First-principles data

- In<sub>2</sub>CuS<sub>4</sub> [I-4, No. 82]: vdW-DF2 density of states within about 0.2 eV of the Fermi level 0.764 states/eV per atom
- PbZrP2O8 [C2/m]: hybrid DFT (HSE06) calculated smallest direct gap 5.951 eV, hole mass (harmonic mean over directions) 1.440 m_e
- PtMn<sub>3</sub> [P-4m2, No. 115], +3% (100) biaxial strain: DFT-PBEsol density of states within about 0.4 eV of the Fermi level 1.008 states/eV per atom, largest spin moment on one atom 2.879 μB, energy relative to the unstrained cell 8.954 meV/atom, mean in-plane stress, positive in tension 3.812 GPa; vs measured: unstrained PtMn3 (cubic, Pm-3m): ordered moment 3 μB (for Mn, 77 K)
- SnInS<sub>3</sub> [C2/m, No. 12]: rev-vdW-DF2 formation energy -0.5 eV/atom